First-principles data

crystal, symmetry, system, method, remark, result
the reactant complex of the gas-phase protolysis Ti(CH3O)2I2 + CH3OH → Ti(CH3O)3I + HI, -, singlet, ωB97X-D3(BJ), -, entropy relative to the separated reactants at 298 K and 1 bar -172.6 J/(mol K); total Hirshfeld charge of the reactant 1 fragment -0.20 e
reaction Zr(CH3CH(CH2)CH3)Cp2Cl* + H* → ZrCp2Cl* + CH3CH(CH3)CH3* on Al-terminated D023-ZrAl3(110), -, -, harmonic transition-state theory on RPBE//rev-vdW-DF2, "the saddle is only one stage's, and another may be higher; DFT didn't follow the whole path", "log10 of the forward reaction rate per site in s⁻¹ at unit coverages and 200 °C -1.7; log10 of the forward reaction rate per site in s⁻¹ at unit coverages and 300 °C 0.9; log10 of the forward reaction rate per site in s⁻¹ at unit coverages and 400 °C 2.7; log10 kb (s⁻¹ per site, unit coverages) at 300 °C -8.4"
gaseous Ru(Me-amd)2(CO)2, -, "name: dicarbonylbis(N,N'-dimethylacetamidinato)ruthenium", G0W0@ωB97X-D3(BJ)//ωB97X-D3(BJ), not checked against measurements, "vertical ionization energy from occupied level 7 (counted from the HOMO, degenerate levels as one) 11.5 eV; vertical ionization energy from occupied level 8 (counted from the HOMO, degenerate levels as one) 11.6 eV; vertical ionization energy from occupied level 9 (counted from the HOMO, degenerate levels as one) 11.8 eV; vertical ionization energy from occupied level 10 (counted from the HOMO, degenerate levels as one) 13.5 eV; vertical ionization energy from occupied level 11 (counted from the HOMO, degenerate levels as one) 13.8 eV; vertical ionization energy from occupied level 12 (counted from the HOMO, degenerate levels as one) 14.3 eV"
the gas-phase protolysis TiH3Cl + H2 → TiH4 + HCl, -, -, collision-limit rate theory on ωB97M-V//ωB97X-D3(BJ), "this method missed its lab check on rates; no saddle was found, and the real rate may be far lower", "log10 per-collision reaction probability (upper bound, 100 °C, high-pressure limit) -27.7; log10 per-collision reaction probability (upper bound, 200 °C, high-pressure limit) -21.9; log10 per-collision reaction probability (upper bound, 300 °C, high-pressure limit) -18.1; log10 per-collision reaction probability (upper bound, 400 °C, high-pressure limit) -15.5"
stibnite Sb2S3, Pnma, "Al on Sb's site, on the 4c site with 5 S neighbours at a mean 2.70 Å", r2SCAN+rVV10 with HSE06 band edges, a lower state may be missing; such peaks were too low in GaN, PL peak position for radiative hole capture by the -2 charge state 0.74 eV
"HI* dissociation step to H* + I* on tetragonal-phase MoSi2(110), Mo/Si termination", -, -, rev-vdW-DF2, not checked against measurements, "reaction energy relative to isolated adsorbed species, without coadsorbate interactions -1.18 eV"
"gallium zinc oxide (amorphous, 5 Ga per 1 Zn)", -, "Ga atom (with a share of the trapped electrons; neighbours O at 1.87, 1.88 and 1.90 Å; nearest metal Ga at 2.46 Å; 1.63 Å from the defect) at an O vacancy (charge 0; the missing O was bonded to 3 Ga; nearest metals Ga at 1.5 Å, Ga at 1.6 Å, Ga at 2.1 Å, Ga at 3.6 Å and Ga at 3.7 Å)", LAK on r2SCAN geometries, such values missed their lab check; a learned potential made the glass, ⁷¹Ga NMR quadrupolar coupling parameter C_Q 23.0 MHz; EFG tensor asymmetry 0.82
α-cristobalite SiO2(101) slab bearing 4.9 single silanols (≡Si-OH) per square nanometer of surface, -, "band of the O-H stretch of weakly hydrogen-bonded OH bonded to Si and Zr (one mode per cell) at the reacting site after the step Zr-O-H* + HfCl4 → Zr-O-HfCl3* + HCl (earlier: ZrCl4 binds at O-H and loses Cl as HCl, then H2O replaces the grafted group's Cl with OH, releasing HCl (three times)), A_cell = 1.6 nm²", r2SCAN+rVV10, such values missed their lab check in r2SCAN+rVV10; the product may have lower forms; rough for a hydrogen-bonded group, fundamental frequency in the Morse oscillator model 3361 cm^-1
non-crystalline Ta3N5, -, "reaction Ta-N + H2 → Ta-H + H-N of one molecule with one Ta-N bond, one representative scissile bond (2.15 Å), attacked Ta centre bound to 6 N, leaving-group N bound to 4 Ta at 77°, 103° and 163° to the scissile bond", r2SCAN+rVV10, this method missed its lab check on reaction energies; a learned potential made the glass; the search is unsure in glasses with a metal; the attacked bond doesn't fully break, "reaction energy ΔE referenced to the isolated molecule and the bare glass, negative if favorable 0.69 eV"
"Se-for-anion substituted Pca21 ZrO2, 1.56% of the anion sites", -, "Zr32O63Se cell at zero stress, coherent polarization reversal along the Pbcm pathway, O ions moving across the cation planes", r2SCAN+rVV10, -, volume per cation site (TS) 33.58 Å3; theoretical VBM–CBM gap (at the transition state) 3.3 eV
bare Ir(111), -, "C atom (in C11H10Co2O5; bonded to O and Co; one of 3 alike) of the adsorbed product of the step CCTBA → CO* + C11H10Co2O5* (CCTBA dissociates at its Co-C bond), coverage 0.98 per nm²", r2SCAN ΔSCF on r2SCAN+rVV10 geometries, not checked against measurements; the product may have lower forms, "initial-state part of the C 1s shift (relative to C bonded to O and Co in gaseous CCTBA, a mean over 6 such atoms, after adding the adsorbate-free surface's work function) 0.46 eV"
fluorinated monoclinic ZrO2(-111) surface at a F coverage of 18.0 nm⁻², -, "reaction Zr(acac)2* + 2 F* → Zr vacancy + ZrF2(acac)2(g) at a top Zr atom (originally bonded to 6 F; already out on the surface, 6.4 Å from its lattice site), rebuilt surface geometry, in-plane cell area 1.33 nm²", r2SCAN+rVV10, "not checked against measurements; the last uptake includes an O atom's return to its site; the surface has many rebuilt forms, and lower ones may exist; the surface is metastable, as it has a lower form", desorption energy of the etching product 3.75 eV
cubic diamond (carbon), -, "O-vacancy complex (OC–VC), charge +1, spin 1/2, about Cs symmetry, nucleus: C with 3 C at 1.49 to 1.51 Å, with the most spin, mean of 2 alike", PBEsol on HSE06 geometries, may be spin-contaminated, isotropic ¹³C hyperfine coupling constant 147 MHz; anisotropic ¹³C HFC A_aniso (A∥ = A_iso + 2A_aniso) 46.3 MHz; spin density integrated over the atom's Voronoi cell 0.433 electrons
arsenic selenide (As2Se3), "C2/m, No. 12", "Se-site B (BSe), Wyckoff position 4i, 3-fold coordinated by As at 2.64 Å on average, chemical potentials chosen to minimize the formation energy, μ_B = -0.27 eV and μ_Se = -0.2 eV referenced to the elements", r2SCAN+rVV10 with HSE06 band edges, a lower state may be missing; not checked against measurements, charge-state +3 formation energy (EF at the VB maximum) 0.70 eV; charge-state +2 formation energy (EF at the VB maximum) 1.47 eV; charge-state +1 formation energy (EF at the VB maximum) 1.24 eV; charge-state -3 formation energy (EF at the VB maximum) 4.12 eV; defect formation enthalpy with the Fermi energy at midgap 1.77 eV
amorphous Ga-Zn oxide (Ga:Zn = 2:1), -, "O atom (bonded to 1 Ga and 2 Zn at 1.90 to 1.91 Å), defect-free, quenched sample 6", LAK on r2SCAN geometries, such values missed their lab check; a learned potential made the glass, ¹⁷O QCC (C_Q) 5.26 MHz
diffusion of the pair of substitutional Mg and a vacancy on Al sites along the (211) twin boundary in θ-CuAl2, -, -, PBEsol, not checked against measurements, energy change on moving the defect from bulk CuAl2 to the boundary (negative if energetically favourable) -0.47 eV
gaseous LaCl3(PMe3), -, name: trichloro(trimethylphosphine)lanthanum, binary-encounter-Bethe (BEB) theory on Hartree-Fock orbitals with an ωB97M-V threshold, not checked against measurements, total ionisation cross section σ_ion for 70 eV electrons 26.2 Å²; total ionisation cross section σ_ion for 100 eV electrons 25.1 Å²; total ionisation cross section σ_ion for 200 eV electrons 19.4 Å²; total ionisation cross section σ_ion for 500 eV electrons 11.1 Å²; total ionisation cross section σ_ion for 1000 eV electrons 6.68 Å²
AlSb, F-43m, "recoiling Sb atom, bonded to 4 Al, 144-atom cell at 0 K, kicked along [1 0.08 0.09], 55° from pointing at a bonded neighbour, on a line that passes 1.6 Å from the Al atom 4.9 Å ahead, one trajectory after a recoil of 14.3 eV", r2SCAN molecular dynamics, -, distance between the recoiling atom and its original site 7.57 fs into the recoil 0.36 Å; distance between the recoiling atom and its original site 9.98 fs into the recoil 0.47 Å; distance between the recoiling atom and its original site 14.91 fs into the recoil 0.69 Å; distance between the recoiling atom and its original site 22.69 fs into the recoil 1.03 Å; distance between the recoiling atom and its original site 33.96 fs into the recoil 1.47 Å; distance between the recoiling atom and its original site 53.07 fs into the recoil 2.14 Å
amorphous GeSe2, -, "reaction Ge-Se + HF → Ge-F + H-Se of one molecule with one Ge-Se bond, at one 2.41 Å bond picked as typical, with the attacked Ge bonded to 4 Se, and the leaving Se to 2 Ge at an angle of 103° to the bond", r2SCAN on r2SCAN+rVV10 geometries, the same calculation in r2SCAN+rVV10 missed its lab check on reaction energies; a learned potential made the glass; includes a lasting rearrangement of the glass, "reaction energy ΔE referenced to the isolated molecule and the bare glass, negative if favorable 0.53 eV"
monoclinic P21/c ZrO2 co-doped with Mg (6.25%) and Mo (6.25%) on the cation sublattice, -, "σ = 0, single SQS configuration, Zr28Mg2Mo2O64", HSE06 on r2SCAN+rVV10 geometries, not checked against measurements, total energy relative to the ferroelectric orthorhombic phase (Pca21) -50.9 meV per formula unit
reaction CH3OH* → CH3* + OH* on Rh(111) precovered with 1.9 (MeCp) per nm², -, lateral cell area: 1.57 nm², r2SCAN+rVV10//rev-vdW-DF2, the same calculation in rev-vdW-DF2 missed its lab check on clean surfaces' barriers; the slab's lower magnetic state isn't used, forward activation barrier from the adsorbed reactant 1.97 eV; ETS − E(separately adsorbed products) 2.37 eV; TS energy vs. gas-phase reactant 1.38 eV
Ru self-diffusion along the coincidence interface of Ru(0001) with N-terminated TiN(111), -, "16:13 lattice match, 13.9° rotation, strains of 0.3% and 0.3% in TiN", PBEsol, the same calculation in r2SCAN missed its lab check; an idealized interface, "ruthenium vacancy migration barrier in the [2-1-10] direction 2.47 eV; ruthenium vacancy migration barrier in the [01-10] direction 2.47 eV; ruthenium self-interstitial migration barrier, [2-1-10] direction 1.87 eV; ruthenium self-interstitial migration barrier, [01-10] direction 1.87 eV"
zincblende zinc selenide, "F-43m, No. 216", Zn-site Bi (BiZn), DD-RSH-CAM, a further charge may be stable; a lower state may be missing, lower limit of the stable charge states -1 e
dissociation of adsorbed Rh(CH2CHCH2)(CO)2 into adsorbed Rh(CH2CHCH)(CO)2 and H on CH2CHCH2-precovered Al/Rh-terminated RhAl(110) (2.0 CH2CHCH2/nm²), -, lateral cell area: 1.01 nm², r2SCAN+rVV10//rev-vdW-DF2, the same calculation in rev-vdW-DF2 missed its lab check on clean surfaces' barriers, "forward activation barrier from the adsorbed reactant 0.97 eV; TS energy vs. gas-phase reactant -2.26 eV; transition-state energy relative to that on the clean surface, both referenced to the gas phase -0.04 eV"
a single V adatom on bare β-Mo2N(001), -, -, rev-vdW-DF2, -, "d_min(adatom–Mo) at the saddle point of the lowest-energy hopping path 2.15 Å; adatom z coordinate at the saddle point of the easiest hop, with the clean surface's topmost atom at z = 0 1.23 Å; atoms-in-molecules (AIM) charge at the saddle point of the minimum-barrier hop 0.51 e; magnitude of the Hirshfeld atomic spin population N↑ − N↓ of the adatom at the easiest hop's saddle point 0.00 μ_B"
clean Al(111) single-crystal surface, -, "ordered monolayer of the thiol C10H5F17S (R-SH → RS* + ½ H2, R = 1H,1H,2H,2H-perfluorodecyl)", optB88-vdW on rev-vdW-DF2 geometries, "not checked against measurements; a thicker slab binds a little more weakly; a small difference, which magnifies errors", differential reaction energy per molecule from 2.42 to 2.90 molecules/nm² (negative = favorable) -2.2 eV; differential reaction energy per molecule from 2.90 to 3.63 molecules/nm² (negative = favorable) -2.5 eV
uncovered (110) face of molybdenum, -, "Cl atom (bonded to 3 Mo of the surface; one of 3 alike) of reacted NbCl5 (split into Cl2Nb (on Mo) and 3 × Cl (on Mo)), θ = 0.89 nm⁻²", r2SCAN+rVV10, other products may be lower, min. Cl-Mo bond length (to surface) 2.49 Å; longest adsorbate–surface Cl–Mo bond 2.63 Å; z − z(top heavy atom of the adsorbate-free surface) 1.9 Å
the aqueous cleavage of the Si-C bond of Si(OH)2-CH2 in the ring Si(OH)2CH2(SiH2CH2)2 (a cluster model of SiC or SiCO) by HF, -, "3 further explicit waters, etchant at 1 mol/L, an alternative to the lowest path found, dissociative path", ωB97M-V/SMD//B3LYP-D4, this method missed its lab check, "free energy of activation ΔG_act (25 °C, max. rise from reactants or any prior minimum) 184.4 kJ/mol"
SiH3CH3 adsorbed on Si-terminated Mo3Si(110) precovered with 5.9 I per nm², -, lateral cell area: 1.35 nm², RPBE//rev-vdW-DF2, the same calculation in rev-vdW-DF2 missed its lab check on clean surfaces, "surface binding energy of the adsorbate, Eb (negative if bound) 0.11 eV"
interstitial fluorine in amorphous indium gallium zinc oxide (In:Ga:Zn = 4:1:1), -, "site where it relaxes to a fluoride ion in the -1 charge state, F coordinated to two Zn (2.02, 2.14 Å) and one In (2.26 Å), Fermi level at the CBM, referenced to ½F2", HSE06, a learned potential made the glass; not checked against measurements; one site in one model; includes a lasting rearrangement of the glass, formation energy in charge state -1 -3.18 eV
hafnia (HfO2), "Pca21, No. 29", "N-Sc pair (NO–ScHf), q = +3, 3-coordinate O site, point group C1", HSE06 at r2SCAN's lattice, -, average distance between the defect N atom and 2 neighboring O atoms 1.341 Å
IGZO (InGaZnO4), "P2/m, No. 10", "Zn-vacancy pair (ZnGa–VGa), cation-ordered structure, total magnetic moment 1 μB for q = -1 and 0 μB for q = -2", HSE06, "one charge is never the lowest (negative U); the spin is unsure; the pair isn't bound at some charges; one vibration describes it poorly; such barriers missed their lab check, and real ones can be far lower", "electron capture barrier Eb (classical, CCD, initial charge state q = -1) 0.13 eV; ΔEb for e⁻ capture (Marcus), initial charge state -1 0.10 eV; Marcus hole-capture barrier, q = -2 0.08 eV"